DFT results

Compound, Symmetry, System, Theory, Remark, Result
B20 CoGe, No. 198, "As_Ge, sublattice concentration 1/16", DFT (LDA), -, ΔE_sub 0.38 eV
Al5GaSe6, -, sheet, DFT-PBEsol, doubtful, VBM depth below vacuum 5.80 eV
CsReN2F2, No. 15, "(001) facet, 12.2-Å-thick slab", PBE0@PBE, -, VBM depth below vacuum 6.08 eV
Cd2ZnS2Se, No. 119, -, DFT-PBEsol, -, enthalpy of formation -0.65 eV/atom
half-Heusler MgNiBi, -, "(110) facet, 8.9-Å-thick slab", DFT-PBE, -, electron work function 4.15 eV
GeSi5, No. 51, "As_Si (site 2 of 5), sublattice concentration 1/40", DFT-PBEsol, -, unit cell dimension a 3.879 Å; lattice parameter b 3.890 Å; unit-cell parameter c 16.36 Å; average bond length at the dopant site (4 nearest neighbors) 2.460 Å; lattice volume change on a per-atom basis 0.080 %
PtNi5, Pmmm, -, PET-OMat-S (machine-learned potential), -, volume per atom 11.7 A^3/atom
Cd2AsP3, C2, "Ag substituting for Cd, 1 in 8", DFT-PBEsol, -, ΔE_sub 0.91 eV
B2CSe, R3m, "neutral Se vacancy, 28-atom cell", DFT-HSE06, -, theoretical widest band gap in the vicinity of the Fermi level 2.296 eV; theoretical energy separation between the highest filled and lowest empty states 2.296 eV
ThCr2Si2-type BaRu2As2, -, -, DFT-r2SCAN, doubtful: it includes the strain energy of another functional's geometry, enthalpy of formation -0.81 eV/atom
PtNiAl3, No. 156, "(11-20) facet, 6.2-Å-thick slab", DFT-PBE, -, E_surf 1.48 J/m²
ScGa2Al3N6, No. 12, "(010) facet, 13.4-Å-thick slab", RPBE, -, theoretical E_gap 0.50 eV
GeC5Si2, No. 8, -, DFT-r2SCAN, -, unit cell dimension a 9.864 Å; lattice parameter b 2.990 Å; unit-cell parameter c 5.222 Å; ρ_calc 4.128 g/cm3; mean nearest-neighbour distance 1.745 Å; conventional-cell β 99.39 degrees
CdZn4S5, No. 119, -, DFT-PBE, -, effective mass of electrons 0.16 mₑ
Sn2Ge7Si3, No. 156, -, DFT-PBE, -, enthalpy of formation 0.08 eV/atom
MgCd5S3Te3, No. 6, "V_S (q = 0) (next to 4 Cd), simulation box of 24 atoms", HSE06@PBE, -, theoretical widest band gap in the vicinity of the Fermi level 1.581 eV; theoretical energy separation between the highest filled and lowest empty states 1.581 eV
AgCu2Sn, -, "slab model of the (100) surface, thickness: approx. 9 Å, indexing: ordered cell, substitution: Al for outermost Sn", DFT-PBEsol, -, mean nearest-neighbour distance 2.596 Å; thickness excluding van der Waals radii 6.626 Å; nearest-neighbor distance between a substituted site and the rest of the film 2.510 Å
In2SeS, No. 31, -, PET-OMat-S (machine-learned potential), -, isotropic shear modulus μ (Hill approximation) 13.16 GPa; Young's modulus (Voigt–Reuss–Hill average) 31.56 GPa; Poisson's ratio (Hill) 0.199; longitudinal wave speed cL in a polycrystal 2.627 km/s; transverse wave speed cT in a polycrystalline solid 1.610 km/s; Debye characteristic temperature from elastic data 174.6 K
Ga3AlAs4, Pmm2, "Zn substituting for Ga (site 2 of 2), 1 in 12", DFT-PBEsol, -, ΔE_sub 0.68 eV
CsTlI2, No. 164, "(10-10) facet, 9.0-Å-thick slab", DFT-PBEsol, doubtful: it includes the strain energy of another functional's geometry, E_surf 0.09 J/m²
Hf2Zr2C3N, R-3m, "neutral Zr vacancy, 32-atom cell, from the pure elements", PET-OMAD-S (machine-learned potential), -, defect formation enthalpy ΔHf 8.71 eV
hcp Tc, No. 194, "(0001) facet, 8.8-Å-thick slab", revPBE, -, "near-Fermi-level density of states (DOS, window half-width ≈ 0.2 eV) 0.715 states/eV per atom"
Ge2Si, No. 74, "(100) facet, H-passivated thin film, t = 7.9 Å", HSE06@PBE, -, theoretical lowest direct bandgap 1.866 eV
fcc Ir, Fm-3m, "neutral C interstitial, 27-atom cell", DFT-r2SCAN, -, "near-Fermi-level density of states (DOS, window half-width ≈ 0.4 eV) 0.887 states/eV per atom"